Calculated properties

Rb3SiPo3 [C2/m] by r2SCAN+rVV10 => E_f -0.79 eV per atom
K3Bi3TiS8 [R-3m] by r2SCAN+rVV10 => E_f -1.04 eV per atom
PdAu [P2/m] by DFT (r2SCAN) => E_f -0.09 eV per atom
Sr2YAlCr2O7 [Ima2] by r2SCAN+U => E_f -2.99 eV per atom
Zr6Rh7Al16 [Fm-3m] by DFT (r2SCAN) => E_f -0.90 eV per atom
Ag7CrF12 [R-3] by r2SCAN+U => E_f -1.55 eV per atom
CaYNi4Si4 [P4/mmm] by DFT (r2SCAN) => E_f -0.76 eV per atom
CaPd2SbH [Cmcm] by DFT (r2SCAN) => E_f -0.71 eV per atom
Ag2AuGa [Pnma] by DFT (r2SCAN) => E_f -0.07 eV per atom
Y6As2Te3Se [C2/m] by r2SCAN+rVV10 => E_f -1.79 eV per atom
Ti3TaIn2C2 [P3m1] by DFT (r2SCAN) => E_f -0.73 eV per atom
K2InNpCl6 [C2/m] by r2SCAN+rVV10 => E_f -2.06 eV per atom
La3Ir2Pt2Ge4 [Immm] by DFT (r2SCAN) => E_f -1.07 eV per atom
Y4CuAl [C2/c] by DFT (r2SCAN) => E_f -0.15 eV per atom
ScPd15Zn4 [P4/mmm] by DFT (r2SCAN) => E_f -0.42 eV per atom
CaRhGa2 [Cmcm] by DFT (r2SCAN) => E_f -0.69 eV per atom
Fe2MnSn [I4mm] by DFT (r2SCAN) => E_f 0.11 eV per atom
C2H6K3O8P [P-1] by r2SCAN+rVV10 => E_f -1.54 eV per atom
SrCa2Ir [Pnma] by DFT (r2SCAN) => E_f -0.26 eV per atom
Bi2In3O8 [C2/m] by DFT (r2SCAN) => E_f -1.47 eV per atom
WNiPd [Cmcm] by DFT (r2SCAN) => E_f -0.02 eV per atom
C6H9ClCuN2O4 [P-1] by r2SCAN+rVV10 => E_f -0.51 eV per atom
Ba3Pd7Al2 [R-3m] by DFT (r2SCAN) => E_f -0.72 eV per atom
TbIrSi3 [I4mm] by DFT (r2SCAN) => E_f -0.84 eV per atom